DFT results

[r²SCAN] Y5Si4 in P2_1/c: enthalpy of formation = -0.8 eV/atom
[r²SCAN] Zn2(O2)(SeO4)2 in P21/c: enthalpy of formation = -0.8 eV/atom
[r²SCAN] Ba2Au4Ga3Al in P-4m2: enthalpy of formation = -0.6 eV/atom
[r²SCAN] Sr3Ni2Zn9 in Immm: enthalpy of formation = -0.2 eV/atom
[r2SCAN+U] Sr3Mn2UO9 in P-3m1: enthalpy of formation = -2.9 eV/atom
[r²SCAN] RbNa2VO4 in I-42m: enthalpy of formation = -2.4 eV/atom
[r²SCAN] La3Ni2Si2 in Immm: enthalpy of formation = -0.6 eV/atom
[r2SCAN+rVV10] BaMgAs2 in Fmm2: enthalpy of formation = -1.1 eV/atom